At the r²SCAN+rVV10 level, the P2S7 (110) surface [P21/c] (top layer S (out of PS), then S, S, P (out of PS) and S, from the bulk band edges) shows an ionization energy of 6.52 eV.

At the DFT-r2SCAN level, the BaDy2PdO5 (100) surface [P4/mbm] (top layer Dy, then 2 O, from the bulk band edges) (remark: 4f levels left out) shows an ionization energy of 3.12 eV.

At the DFT-HSE06 level, the ZnGaON (100) surface [Pca21] (top layer ZnGaON, then ZnGaON, from the bulk band edges) shows an ionization energy of 6.60 eV.

At the DFT-r2SCAN level, the Ba2LaNbO6 (11-1) surface [C2/m] (top layer O, then LaNbO2, from the bulk band edges) shows an ionization energy of 5.26 eV.

At the DFT-HSE06 level, the Tl3BiCl6 (001) surface [P42/m] (top layer 2 Cl, then Tl3BiCl2, from the bulk band edges) shows an ionization energy of 7.30 eV.

According to DFT-r2SCAN, the Zr6O11 (100) surface [Pmm2] (top layer Zr2O4 (out of Zr3O6), then Zr3O5, from the bulk band edges) has an ionization energy of 2.98 eV.

According to r²SCAN+rVV10, the tetragonal CsPb2Cl5 (001) surface [I4/mcm] (top layer half a plane of Cs, then 2 Cl, from the bulk band edges) has an ionization energy of 5.53 eV.

According to r²SCAN+U, the schafarzikite-type NiSb2O4 (210) surface (top layer SbO2 (out of Ni2Sb2O4), then SbO2, SbO (out of SbO2), O, Ni2Sb2, O, O, 2 O (out of SbO2), 2 O (out of SbO2), Ni2Sb2O2 (out of Ni2Sb2O4) and SbO2, from the bulk band edges) has an ionization energy of 6.76 eV.

At the r²SCAN+rVV10 level, the monoclinic SiAs (20-1) surface (top layer As, then 2 As, from the bulk band edges) shows an ionization energy of 5.05 eV.

According to r²SCAN+rVV10, the ZnBeTe2 (102) surface [I-42d] (top layer Te, then Zn2Be2Te2, from the bulk band edges) has an ionization energy of 5.41 eV.

According to DFT-HSE06, the Ba3TaAs3O (011) surface [Pnma] (top layer BaAs, then BaAs and TaO, from the bulk band edges) has an ionization energy of 3.75 eV.

According to DFT-r2SCAN, the Ca2Nb2O7 (100) surface [P21] (top layer half a plane of O, then Nb, from the bulk band edges) has an ionization energy of 6.75 eV.

At the DFT-HSE06 level, the (001) surface of CaCuF4 [I4/mcm] (ending in half a plane of Cu over 2 F, from the bulk band edges) shows an ionization energy of 9.35 eV.

At the DFT-HSE06 level, the Sr3Ga3N5 (010) surface [P-1] (top layer N, then Sr, from the bulk band edges) shows an ionization energy of 3.79 eV.

At the DFT-HSE06 level, the ordered Sn0.5Ge0.5Te (001) surface [Pnma] (top layer Sn, then Te, from the bulk band edges) shows an ionization energy of 4.56 eV.

At the DFT-r2SCAN level, the calcite-type ScBO3 (10-14) surface [R-3c] (top layer O, then ScBO, from the bulk band edges) shows an ionization energy of 7.57 eV.

According to DFT-HSE06, the norsethite BaMg(CO3)2 (0001) surface [R-3m] (top layer half a plane of Ba, then CO3, from the bulk band edges) has an ionization energy of 4.57 eV.

According to DFT-HSE06, the Sr2CaSbN (110) surface [P4/mmm] (top layer half a plane of Sr, then CaSbN, from the bulk band edges) (remark: The ionisation energy lies outside the usual range, so it may be wrong) has an ionization energy of 1.62 eV.

At the DFT-HSE06 level, the BaBi2F8 (001) surface [C2/m] (top layer half a plane of BaF2, then F, from the bulk band edges) shows an ionization energy of 7.38 eV.

According to DFT-HSE06, the (0001) surface of RbCd(CO3)F [P-6m2] (ending in RbF over CdCO3, from the bulk band edges) has an ionization energy of 5.12 eV.

At the DFT-HSE06 level, the BaZnMnF6 (10-11) surface [P312] (top layer F, then F and Zn, from the bulk band edges) shows an ionization energy of 6.77 eV.

At the r²SCAN+rVV10 level, the C8H12Li2N2O13 (100) surface [P21/m] (top layer 2 H, then H2O4, from the bulk band edges) shows an ionization energy of 7.37 eV.

At the DFT-r2SCAN level, the hexagonal elpasolite Cs2NaAlF6 (0001) surface (top layer half a plane of Na, then Cs, from the bulk band edges) shows an ionization energy of 6.57 eV.

At the DFT-r2SCAN level, the (001) surface of Cu2BeGeS4 [I-42m] (ending in half a plane of Cu over 2 S, from the bulk band edges) shows an ionization energy of 4.52 eV.